DFT results

- wurtzite gallium nitride (P6_3mc), S incorporated on the N sublattice complexed with a vacant Ga site, charge +1, spin 3/2, about C3v symmetry, nucleus: Ga with 4 N at 1.94 to 1.95 Å, 3.49 Å from the atom with the most spin, mean of 3 alike: PBEsol on HSE06 geometries (remark: the ground state is unsure) quadrupole coupling eQVzz/h of ⁶⁹Ga 2.01 MHz, net spin on the atom (in its Voronoi cell) -0.001 electrons